Hf3N in R-3c by r2SCAN, from the optical spectrum => plasma energy of the free electrons 3.00 eV
TiNb3S6 (titanium niobium sulfide) in P6_322 by r2SCAN, for the best-conducting or the mean polarisation => photon energy at which transitions between bands give an ε2 of 1 for the best-conducting or the mean polarisation 0.35 eV
CrZrO4 (chromium zirconium oxide) in C2/c, temperature: 300 by HSE06 (remark: without scattering by spins) => lattice thermal conductivity in its best direction at 300 K by the Boltzmann equation in HSE06 8.26 W/(m K), mean lattice thermal conductivity with one isotope of each element at 300 K by the Boltzmann equation in HSE06 6.75 W/(m K), lattice thermal conductivity along a at 300 K by the Boltzmann equation in HSE06 7.44 W/(m K), lattice thermal conductivity along b at 300 K by the Boltzmann equation in HSE06 5.15 W/(m K), lattice thermal conductivity along c at 300 K by the Boltzmann equation in HSE06 7.33 W/(m K)
Zn4Si2O7(OH)2·H2O in Imm2, (101) surface by r2SCAN+rVV10 => surface energy 0.78 J/m2